DFT results

tetragonal Ca4ZnAl(110) surface [No. 123], 7.8 Å thick film by PBEsol => workfunction 3.1 eV
tetragonal LaCoBN [No. 129], substitutional Al on the B site, sublattice concentration 1/8 by PBEsol => density of states N(E) averaged over approximately EF ± 0.4 eV 0.369 states/eV per atom